According to r²SCAN, Sc2BC2 in I4/mmm has a density of 3.50 g/cm³, an energy above competing phases of -23 meV/atom, a cohesive energy of 6.60 eV/atom and a states at Fermi level of 0.35 per eV per atom.
At the r²SCAN level, hexagonal Pb3SnSiSe7 in P6_3 shows a density of 6.59 g/cm³, an energy above competing phases of 31 meV/atom and a cohesive energy of 3.40 eV/atom.
According to r²SCAN, tetragonal Rb2Li2ZrTe4 in P4_2/mcm has a density of 3.97 g/cm³, an energy above competing phases of 5 meV/atom and a cohesive energy of 3.38 eV/atom.
According to r²SCAN, hexagonal Zr5BeSn3 in P6_3/mcm has a density of 7.28 g/cm³, an energy above competing phases of -28 meV/atom, a cohesive energy of 5.29 eV/atom and a states at Fermi level of 0.70 per eV per atom.
According to r2SCAN+rVV10, vacancy-ordered double perovskite cesium hexabromoplatinate has a density of 5.26 g/cm³ and a cohesive energy of 3.08 eV/atom.
At the r²SCAN level, triclinic ordered Zr0.875Ti0.125O2 in P1 shows a density of 5.78 g/cm³, an energy above competing phases of 35 meV/atom and a cohesive energy of 7.40 eV/atom.
At the r²SCAN level, tetragonal Pd2ZnH2 in I4/mmm shows a density of 9.51 g/cm³, an energy above competing phases of 135 meV/atom and a states at Fermi level of 0.23 per eV per atom.
According to GGA-PBE, orthorhombic Sc3CuC4 in Immm has a density of 4.42 g/cm³, an energy above competing phases of 33 meV/atom, a cohesive energy of 6.25 eV/atom and a states at Fermi level of 0.42 per eV per atom.
According to r2SCAN+rVV10, tetragonal Cu2MoS4 (copper(I) tetrathiomolybdate) in P-42m has a density of 3.93 g/cm³ and a cohesive energy of 4.31 eV/atom.
According to r²SCAN, orthorhombic YPaPoO6 in Cmcm has a density of 8.80 g/cm³, an energy above competing phases of 28 meV/atom and a cohesive energy of 6.32 eV/atom.
At the r2SCAN+D4 level, trigonal Sc2CF2 in P-3m1 shows a density of 3.78 g/cm³ and an energy above competing phases of -105 meV/atom.
According to r²SCAN, CsRb2Ag3Sb2 in R3m has a density of 5.09 g/cm³, an energy above competing phases of 29 meV/atom and a cohesive energy of 2.39 eV/atom.
At the r2SCAN+D4 level, monoclinic Te2Cl (ditellurium chloride) in C2/m shows a density of 4.97 g/cm³ and an energy above competing phases of 39 meV/atom. Experiment gives Te2Cl (Pnma) a density of 5.08 g/cm³ (single crystal, X-ray density, X-ray diffraction).
At the r²SCAN level, MgPd6Pb in Fm-3m shows a density of 11.24 g/cm³, an energy above competing phases of 13 meV/atom, a cohesive energy of 4.02 eV/atom and a states at Fermi level of 0.74 per eV per atom.
At the r²SCAN level, orthorhombic LaIrC2 in Amm2 shows a density of 9.70 g/cm³, a cohesive energy of 6.96 eV/atom and a states at Fermi level of 0.17 per eV per atom.
At the r²SCAN level, HgAlF4 in P-1 shows a density of 5.63 g/cm³, an energy above competing phases of 33 meV/atom and a cohesive energy of 4.26 eV/atom.
At the r2SCAN+rVV10 level, cubic La4As3 in I-43d shows a density of 6.70 g/cm³, an energy above competing phases of 21 meV/atom, a cohesive energy of 5.28 eV/atom and a states at Fermi level of 1.05 per eV per atom.
According to r²SCAN, hexagonal Ti3Se3S in P6_3/m has a density of 4.73 g/cm³, an energy above competing phases of -26 meV/atom, a cohesive energy of 4.98 eV/atom and a states at Fermi level of 0.29 per eV per atom.
According to r2SCAN+rVV10, monoclinic PdBr2 (palladium(II) bromide) in C2/m has a density of 5.50 g/cm³ and a cohesive energy of 2.84 eV/atom. Experiment gives PdBr2 (P21/c) a cohesive energy of 2.47 eV per atom (heats of formation). Experiment gives PdBr2 (monoclinic, P21/c) a density of 5.173 g/cm³ (289 K).
According to r2SCAN+rVV10, rhombohedral Sc3RhO6 in R3 has a density of 4.89 g/cm³, an energy above competing phases of 54 meV/atom and a cohesive energy of 6.67 eV/atom.
At the GGA-PBEsol level, trigonal ScTiMo2C4 in P-3m1 shows a density of 6.68 g/cm³ and a states at Fermi level of 0.57 per eV per atom.
According to r2SCAN+rVV10, tetragonal RbZnPS4 in I-4 has a density of 2.90 g/cm³, an energy above competing phases of 22 meV/atom and a cohesive energy of 3.47 eV/atom.
According to r2SCAN+rVV10, cubic Ba2PdTiO6 in Fm-3m has a density of 6.87 g/cm³, an energy above competing phases of 27 meV/atom and a cohesive energy of 5.67 eV/atom.
At the r2SCAN+rVV10 level, tetragonal SrPbI in P4/nmm shows a density of 6.62 g/cm³, a cohesive energy of 3.35 eV/atom and a states at Fermi level of 0.361 per eV per atom.